{"compound": "RuCp2 adsorbed on bare bixbyite In2O3(111)", "system": "coverage 0.56 per nm², intact", "method": "r2SCAN+rVV10", "E_def,surf [eV]": 0.07, "molecular deformation energy on adsorption [eV]": 0.02, "interaction energy of adsorbate and substrate frozen in their adsorbed geometries [eV]": -1.25, "nonlocal dispersion component of E_ads [eV]": -0.49}
{"compound": "CsCl-type LiPb", "method": "DFT (r2SCAN)", "remark": "not checked against measurements; the lattice has imaginary phonons at 295 K in one or more functionals", "Li s contribution to the projected density of states at the Fermi level [%]": 3, "Li p-state weight in the summed PDOS at EF [%]": 3, "Pb s contribution to the projected density of states at the Fermi level [%]": 11, "Pb p-state weight in the summed PDOS at EF [%]": 83, "Pb d-state weight in the summed PDOS at EF [%]": 1}
{"compound": "clean Ir(111)", "system": "N atom (bonded to N and C, and to Ir of the surface) of intact adsorbed benzotriazole, at a coverage of 0.98/nm²", "method": "r2SCAN ΔSCF on r2SCAN+rVV10 geometries", "remark": "not checked against measurements", "core-level N 1s binding-energy shift (relative to N bonded to N and C in gaseous benzotriazole, after adding the adsorbate-free surface's work function) [eV]": -0.94, "initial-state part of the N 1s shift (relative to N bonded to N and C in gaseous benzotriazole, after adding the adsorbate-free surface's work function) [eV]": 2.62, "final-state (screening) part of the N 1s shift (relative to N bonded to N and C in gaseous benzotriazole, after adding the adsorbate-free surface's work function) [eV]": -3.56}
{"compound": "N2 on the siloxane-terminated α-quartz SiO2(0001) surface", "system": "molecular adsorption, coverage 0.70 nm⁻²", "method": "rev-vdW-DF2//r2SCAN+rVV10", "remark": "not checked against measurements", "adsorption energy E_ads (negative = exothermic) [eV]": -0.11}
{"compound": "GaFBr2⁺ → Br⁺ + GaFBr in the gas phase", "method": "ωB97M-V//ωB97X-D3(BJ)", "remark": "not checked against measurements", "energy change on dissociation at 0 K [eV]": 4.28}
{"compound": "non-crystalline InGaZnO4", "system": "O vacancy (charge +1; the missing O was bonded to 1 In and 3 Zn; nearest metals Zn at 1.9 Å, Zn at 2.0 Å, In at 2.2 Å, Zn at 2.4 Å and Ga at 3.4 Å)", "method": "DFT (r2SCAN)", "remark": "not checked against measurements; a learned potential made the glass; it may ionize in a larger cell; this form is never the stable one in HSE06", "RMS field spread σB of the whole In, Ga and H EPR hyperfine pattern about its center of gravity [mT]": 476.1, "standard deviation of the full EPR spectrum due to In, Ga and H hyperfine splittings excluding the largest-contributing nucleus [mT]": 35.2, "spin-density participation ratio normalised to a cell of about 170 atoms": 0.052}
{"compound": "a-HfO2 with an OH site density of 6.7 sites/nm²", "system": "reaction O-[C3H9Si]* + Hf(NMe2)4 → O-Hf(NMe2)3* + [C3H9Si]NMe2 (Hf(NMe2)4 = tetrakis(dimethylamido)hafnium) at a full inhibitor layer of hexamethyldisilazane (bound by SiMe3(NHSiMe3) + H* → SiC3H9* + SiC3H11N; 2.5 per nm²), less one molecule per cell,, supercell area 1.19 nm², p_gas = 10 Pa", "method": "transition-state theory on optB88-vdW//r2SCAN+rVV10", "remark": "not checked against measurements; from a constrained structure, not a true saddle; one patch of a glass that a learned potential made; other bonds change too; with estimated vibrations", "lg(r_net / s⁻¹) per site, competing pathways excluded, T = 150 °C": -5.5, "lg(r_net / s⁻¹) per site, competing pathways excluded, T = 250 °C": -5.8, "lg(r_net / s⁻¹) per site, competing pathways excluded, T = 350 °C": -6.1}
{"compound": "amorphous In-Ga-Zn oxide (In:Ga:Zn = 2:1:2)", "system": "O atom (bonded to 1 In, 1 Ga and 2 Zn; 3.20 Å from the defect) at interstitial H (charge +1; as a hydroxyl; nearest metals In at 2.5 Å, Zn at 2.7 Å, In at 2.8 Å, Ga at 2.9 Å and In at 3.1 Å)", "method": "LAK on r2SCAN geometries", "remark": "such values missed their lab check; a learned potential made the glass", "C_Q (e²qQ/h) of ¹⁷O [MHz]": -2.10}